First-principles data

* WSSe (P-6m2), point defect v_{Se}^0, pure-element reservoirs, 24-atom supercell: optB88-vdW (remark: doubtful: it includes the strain energy of another functional's geometry) E_f 2.34 eV
* GaAlP2 (P-4m2), point defect v_{Ga}^0, pure-element reservoirs, 32-atom supercell: DFT-LDA (remark: doubtful: it includes the strain energy of another functional's geometry) E_f 4.90 eV
* Co2YGe2 (I4/mmm), point defect v_{Co}^0, pure-element reservoirs, 25-atom supercell: PET-OMat-S (machine-learned potential) E_f 0.71 eV
* SnSi7C6Ge2 (Pm), neutral C vacancy (site 5 of 6), 32-atom cell, from the pure elements: GGA-PBEsol E_f 1.93 eV